Calculated properties

r²SCAN+rVV10 predicts that a HfSiO4(101)/Nb(110) junction (remark: this method missed its lab check) has a bulk static dielectric constant of the film material along the film normal of 11.4 and an optical dielectric constant of the film's bulk crystal along the film normal of 3.77.
r²SCAN+rVV10 predicts that a PbZrO3(001) (distorted by relaxation)/MoN(10-10) junction (remark: this method missed its lab check) has a bulk static dielectric constant of the film material along the film normal of 89.1 and an optical dielectric constant of the film's bulk crystal along the film normal of 5.72.
r²SCAN+rVV10 predicts that a MgAl2O4(100)/Pt(100) junction (remark: this method missed its lab check) has a bulk static dielectric constant of the film material along the film normal of 7.88 and an optical dielectric constant of the film's bulk crystal along the film normal of 2.94.
r²SCAN+rVV10 gives a SrHfO3(001)/FeCo(110) junction (remark: this method missed its lab check) a bulk static dielectric constant of the film material along the film normal of 25.9 and an optical dielectric constant of the film's bulk crystal along the film normal of 4.13.
r²SCAN+rVV10 gives Aea2 Si2CN4(100) on P63/mmc Ti(0001), which rearranged (remark: this method missed its lab check) a bulk static dielectric constant of the film material along the film normal of 5.17 and an optical dielectric constant of the film's bulk crystal along the film normal of 2.85.
r²SCAN+rVV10 gives an YOF(0001)/phosphorene junction (remark: this method missed its lab check) a bulk static dielectric constant of the film material along the film normal of 11.3 and an optical dielectric constant of the film's bulk crystal along the film normal of 3.11.
r²SCAN+rVV10 gives a SrHfO3(010)/RuAl(100) junction (remark: this method missed its lab check) a bulk static dielectric constant of the film material along the film normal of 29.0 and an optical dielectric constant of the film's bulk crystal along the film normal of 4.09.
r²SCAN+rVV10 predicts that P63mc AlN(10-10) on Im-3m W(100) (remark: this method missed its lab check) has a bulk static dielectric constant of the film material along the film normal of 7.74 and an optical dielectric constant of the film's bulk crystal along the film normal of 4.19.
r²SCAN+rVV10 predicts that P42/mnm MgF2(101) on P63/mmc Ru(0001) (remark: this method missed its lab check) has a bulk static dielectric constant of the film material along the film normal of 4.72 and an optical dielectric constant of the film's bulk crystal along the film normal of 1.98.
r²SCAN+rVV10 predicts that a MgF2(101)/Fe(110) junction (remark: this method missed its lab check) has a bulk static dielectric constant of the film material along the film normal of 4.72 and an optical dielectric constant of the film's bulk crystal along the film normal of 1.98.
r²SCAN+rVV10 predicts that a HfSiO4(101)/Ta(110) junction (remark: this method missed its lab check) has a bulk static dielectric constant of the film material along the film normal of 11.4 and an optical dielectric constant of the film's bulk crystal along the film normal of 3.77.
r²SCAN+rVV10 predicts that P-3m1 La2O3(0001) on Im-3m Mo(111) (remark: this method missed its lab check) has a bulk static dielectric constant of the film material along the film normal of 24.9 and an optical dielectric constant of the film's bulk crystal along the film normal of 4.42.